DFT results

According to HSE06, a V_O–N complex near the a-Al2O3/bixbyite In2O3(001) interface (7.3 Å from interface 1, on the bixbyite In2O3 side) (remark: one site in one model; this method missed its lab check) has an isotropic N-14 hyperfine coupling of the atom with the most spin (charge state 0) of 23.8 MHz.
According to rev-vdW-DF2, SiH3(NMe2) adsorbed on Ru(0001), with a quarter layer of O in hcp hollows (2×2) (coverage 0.99 per nm², intact) (remark: not checked against measurements; at best metastable, as a reacted form is lower in r2SCAN+rVV10) has an adsorption energy (negative if bound) of -1.09 eV.